DFT results

| crystal | space group | functional | ΔEf [eV/atom] |
|---|---|---|---|
| La8Sc7RhO24 | P-1, no. 2 | HSE | -3.5 |
| fluorite-type AuGa2 | - | r²SCAN | -0.2 |